With DD-PBE0, we obtain for YK₂O₆I [Fm3̄m, cubic] a calculated minimum direct band gap of 5.687 eV.

Calculations on Ba2Ca4P2SbAs [I4mm] with r2SCAN-L yield an E_form of -1.2 eV atom⁻¹.